Simulation summary

Task: estimate the r2SCAN+rVV10 result for CsTbSiS4 [P212121].
Answer: pressure coefficient dω/dp of the highest optical phonon 8.2 cm-1/GPa, −d ln ω_max/d ln V 0.40, lowest mode gamma of vibrations at 50 cm-1 or higher 0.19 and incompressibility 28 GPa

Q: What does DFT (r2SCAN) give for CuGeSiP3 [Cm] (at 300 K)?
A: The third- to second-order force ratio F_3/F_2 in percent at classical thermal displacements is 16, the four-phonon scattering as a percentage of all scattering of heat-carrying phonons is 6 and the coherence contribution to lattice thermal conductivity in percent is 0.00.

Task: estimate the DFT (r2SCAN) result for Ti5TaC6 [C2/m].
Answer: percent change in lattice parameter a per 1% change in volume 0.34, Δb/b (%) per 1% ΔV/V 0.33 and Δc/c (%) per 1% ΔV/V 0.33

Q: What does r2SCAN+rVV10 give for dirubidium disulfide [Immm] (at 300 K)?
A: The 50% quantile of the κ_L-weighted phonon frequency distribution for a 100 nm grain size is 35 cm-1 and the 90% quantile of the κ_L-weighted phonon frequency distribution for a 100 nm grain size is 61 cm-1.